DFT results

Lu3ScB8 (No. 191), +2% biaxial strain in (11-20), no Poisson relaxation by MACE-MPA-0 (machine-learned potential) => energy relative to the unstrained structure 12.65 meV per atom, average in-plane normal stress (+ tensile, − compressive) 8.840 GPa
InAl2P2As (No. 119), uniaxial strain ε = -2.4% along [110] by DFT (PBEsol) => energy relative to the unstrained structure 2.805 meV per atom, stress along the uniaxial loading direction (positive for tension) -1.580 GPa
SiC (Imm2), +1.5% biaxial strain in the (001) plane by PET-OMat-S+D3(BJ) (machine-learned potential) => energy relative to the unstrained structure 8.915 meV per atom, average in-plane normal stress (+ tensile, − compressive) 8.063 GPa
kawazulite (Bi2Te2Se), ε = +3% along [1-100], all other strain components zero by GFN1-xTB (tight binding) => energy relative to the unstrained structure 6.396 meV per atom, stress along the uniaxial loading direction (positive for tension) 2.260 GPa
orthorhombic nickel monosilicide (No. 62), +2% biaxial strain in (100), no Poisson relaxation by DFT-LDA => energy relative to the unstrained structure 11.78 meV per atom, average in-plane normal stress (+ tensile, − compressive) 7.718 GPa
ScRuCo2C (No. 123), +2% biaxial strain in (001), no Poisson relaxation by PET-OMat-S (machine-learned potential) => energy relative to the unstrained structure 13.07 meV per atom, average in-plane normal stress (+ tensile, − compressive) 8.321 GPa
alpha-PbO2-type germanium dioxide, biaxial ε_∥ = +1.5%, (001) plane by PET-MAD-S 1.6+D3(BJ) (machine-learned potential) => energy relative to the unstrained structure 5.646 meV per atom, average in-plane normal stress (+ tensile, − compressive) 6.490 GPa
Ti6Al3C2N (No. 8), biaxial ε_∥ = +1.2%, (010) plane by MACE-MPA-0 (machine-learned potential) => energy relative to the unstrained structure 3.542 meV per atom, average in-plane normal stress (+ tensile, − compressive) 3.416 GPa
half-Heusler ScRhTe, +2.25% biaxial strain in (001), no Poisson relaxation by DFT (r2SCAN) => energy relative to the unstrained structure 16.71 meV per atom, average in-plane normal stress (+ tensile, − compressive) 5.470 GPa
Ga5Al3TeSe7 (P3m1), -1.5% biaxial strain in the (0001) plane by PET-OMat-S+D3(BJ) (machine-learned potential) => energy relative to the unstrained structure 3.876 meV per atom, average in-plane normal stress (+ tensile, − compressive) -1.697 GPa
InGaP2 (P3m1), -2.25% uniaxial strain along [1-100], other dimensions held by DFT-LDA => energy relative to the unstrained structure 4.931 meV per atom, stress along the uniaxial loading direction (positive for tension) -3.126 GPa
tantalum tetratelluride (No. 124), uniaxial strain ε = -0.8% along [001] by DFT (r2SCAN) => energy relative to the unstrained structure 0.619 meV per atom, stress along the uniaxial loading direction (positive for tension) -0.816 GPa